{"compound": "Sr₃MgIrO₆", "space_group": "R3̄c", "method": "r2SCAN shifted to the HSE06 gap", "refractive index at 589 nm": 1.09}
{"compound": "Ca2NbO4", "space_group": "Pbam", "method": "r2SCAN shifted to the HSE06 gap", "refractive index at 589 nm (along a)": 2.09, "refractive index at 589 nm (along b)": 2.08, "refractive index at 589 nm (along c)": 2.79}
{"compound": "C₄₂H₂₄N₄", "space_group": "P1̄", "method": "r2SCAN+rVV10 shifted to the HSE06 gap", "refractive index at 589 nm": 1.95}
{"compound": "Rb₂BiF₆", "space_group": "P2₁/c", "method": "r2SCAN shifted to the HSE06 gap", "refractive index at 589 nm (at 27° from c)": 1.49, "refractive index at 589 nm (at 55° from a)": 1.53}
{"compound": "CeMoF₆", "space_group": "P312", "method": "r2SCAN+U shifted to the HSE06 gap", "refractive index at 589 nm (across c)": 1.50, "refractive index at 589 nm (along c)": 1.52}
{"compound": "NaBa3Ir2O9", "space_group": "P63/mmc", "method": "r2SCAN shifted to the HSE06 gap", "refractive index at 589 nm": 2.21}
{"compound": "RbMnAsO", "space_group": "Pmc21", "method": "r2SCAN shifted to the HSE06 gap", "refractive index at 589 nm": 2.27}
{"compound": "Cs₂CuFeBr₆", "space_group": "I4/mmm", "method": "r2SCAN+U+rVV10 shifted to the HSE06 gap", "refractive index at 589 nm": 1.79}